DFT results

HSE06 run on 4H-SiC [#186], Pd atom occupying a Si lattice site, 4H polytype, charge +1, spin 1/2, on the hexagonal site of Si, about C3v symmetry, nucleus: Si with 4 C at 1.88 to 1.89 Å, 4.63 Å from the atom with the most spin, mean of 3 alike (remark: the isotropic part lacks core polarization) finished: isotropic ²⁹Si hyperfine coupling a = -3.67 MHz, axial ²⁹Si hyperfine coupling b (A∥ = a + 2b) = -0.72 MHz